{"formula": "an O vacancy near the interface of monoclinic HfO2(001) on amorphous SiO2", "case": "2.5 Å into the monoclinic HfO2 from interface 1, at a site bonded to 4 Hf", "xc": "TASK", "remark": "one site in one model; a metastable level in HSE06; the same calculation in HSE06 missed its lab check", "ε(+2/+1) − E_VBM (monoclinic HfO2) [eV]": 3.42, "ε(+1/0) − E_VBM (monoclinic HfO2) [eV]": 3.27}